Formula	Space group	System	Method	Third- to second-order force ratio F_3/F_2 in percent at classical thermal displacements	4ph percentage of the scattering rate of heat-carrying modes	Coherence contribution to lattice thermal conductivity in percent
AgGaSiSe4	I-4	at 300 K	r²SCAN+rVV10	18	14	3